* Mg-Ti-Pd compound MgTiPd14 (P4/mmm, no. 123), point defect Mg_Pd (q = 0) (site 4 of 5), calculated in a cell of 32 atoms: DFT (r2SCAN) (remark: doubtful: the average over energy may be far from the value at the Fermi level itself, and can even change the other way) density of states within about 0.4 eV of the Fermi energy 0.891 states/eV per atom